Zn2SnAs3 (0 1 0) (Cc), thickness t = 6.1 Å
functional: HISS
remark: doubtful: it includes the strain energy of another functional's geometry
specific surface energy: 0.81 J/m2

Pb3Sn2Se4Te (11-20) (R3m), thickness t = 4.3 Å
functional: r2SCAN+rVV10
remark: doubtful: it includes the strain energy of another functional's geometry
specific surface energy: 0.30 J/m2

PtAg2 (10-11) (P-3m1), thickness t = 4.6 Å
functional: PBEsol
specific surface energy: 1.63 J/m2

Zn2Ga2Al3 (1 0 0) (C2/m), thickness t = 17.1 Å
functional: HSE06
remark: doubtful: it includes the strain energy of another functional's geometry
specific surface energy: 0.80 J/m2

FeNi2 (P-62m), (10-10) surface, 17.6 Å film
functional: EAM (force field)
specific surface energy: 1.51 J/m2

La2Ir2Ni (1 0 0) (Immm), thickness t = 4.3 Å
functional: r2SCAN+rVV10
specific surface energy: 1.44 J/m2

ilmenite-type zinc metastannate (11-20), thickness t = 5.3 Å
functional: MACE-MPA-0 (machine-learned potential)
specific surface energy: 1.00 J/m2

WCr8 (I4/mmm), (110) surface, 6.1 Å film
functional: r2SCAN+rVV10
remark: doubtful: it includes the strain energy of another functional's geometry
specific surface energy: 3.96 J/m2

Ta5RhPt4 (1 0 1) (P4/mmm), thickness t = 5.5 Å
functional: PBEsol
specific surface energy: 2.79 J/m2

Sc4PdIn3 (1 1 0) (P4/mmm), thickness t = 11.6 Å
functional: r2SCAN+D3(BJ)
remark: doubtful: it includes the strain energy of another functional's geometry
specific surface energy: 1.35 J/m2

NbMo8 (1 1 0) (I4/mmm), thickness t = 13.3 Å
functional: PET-OMAD-S (machine-learned potential)
specific surface energy: 3.02 J/m2

Ti3Al7 (1 1 0) (C2/m), thickness t = 3.7 Å
functional: EAM (force field)
specific surface energy: 1.34 J/m2

NiSn3 (P63/m), (10-10) surface, 12.2 Å film
functional: BLYP
remark: doubtful: it includes the strain energy of another functional's geometry
specific surface energy: 0.00 J/m2

Ba3TcO6 (0 1 0) (C2/m), thickness t = 9.0 Å
functional: MACE-MPA-0 (machine-learned potential)
specific surface energy: 0.74 J/m2

NbWMo (1 0 0) (C2/m), thickness t = 7.8 Å
functional: PBEsol
specific surface energy: 3.43 J/m2

V3Mo2Rh (P4/mmm), (110) surface, 8.6 Å film
functional: LDA
remark: doubtful: it includes the strain energy of another functional's geometry
specific surface energy: 3.06 J/m2

Ga5AlP4As2 (Cm), (010) surface, 5.8 Å film
functional: LDA
remark: doubtful: it includes the strain energy of another functional's geometry
specific surface energy: 0.93 J/m2

TiAg4 (I4/m), (100) surface, 6.4 Å film
functional: r²SCAN
specific surface energy: 1.63 J/m2

TaPd2 (0 0 1) (I4/mmm), thickness t = 4.2 Å
functional: PET-MAD-S 1.6 (machine-learned potential)
specific surface energy: 2.04 J/m2

Mg5Cu4Zn (P4/mmm), (101) surface, 9.2 Å film
functional: MACE-MPA-0 (machine-learned potential)
specific surface energy: 1.04 J/m2

La3Co3Bi (0001) (P63/m), thickness t = 8.5 Å
functional: r²SCAN
specific surface energy: 1.07 J/m2

Mn3Co2 (0 0 1) (C2/c), thickness t = 5.8 Å
functional: PBEsol
remark: doubtful
specific surface energy: 3.79 J/m2

Cs2NaTiCl6 (1 1 0) (Fm-3m), thickness t = 10.9 Å
functional: LDA
remark: doubtful: it includes the strain energy of another functional's geometry
specific surface energy: 0.35 J/m2

MnHfF6 (10-10) (R-3), thickness t = 6.7 Å
functional: CHGNet 0.3.0 (machine-learned potential)
specific surface energy: 0.29 J/m2